* (101) Bi2 C1 Ti6 surface (space group I4/mmm), 4.8 Å thick film: WC (remark: doubtful: it includes the strain energy of another functional's geometry) specific surface energy 1.3 J m-2
* Mn1 S4 Sn1, V_Sn× in a sheet, 36-atom supercell, elemental reference states: LDA defect formation energy 2.4 eV
* Lu3TlC (space group Pm-3m), Cl substituting for C, 1 in 8: r2SCAN lattice parameter a 4.776 Å, ⟨dNN⟩ (dopant site, 6-fold coordination) 2.542 Å, relative change in volume per atom 1.662 %
* (11-20) Mg2 Ni1 O3 surface (space group P-3m1), 8.9 Å thick film: HISS magnetization M 0.3 μ_B/atom
* HfFeNiSi2 (space group I-4m2): PBEsol E_f -0.8 eV atom⁻¹
* La3Ag3Ga6AlIn2 (space group F222): PBEsol E_f -0.5 eV atom⁻¹
* CsCaAt3 (space group P63/mmc), Ba substituting for Cs, 1 in 6: PBEsol calculated largest gap near EF 2.384 eV, calculated ε(lowest unoccupied) − ε(highest occupied) 0.000 eV
* C1 Ge2 Si3 (space group Imm2), V_C×, 30-atom supercell, elemental reference states: r2SCAN defect formation energy 1.3 eV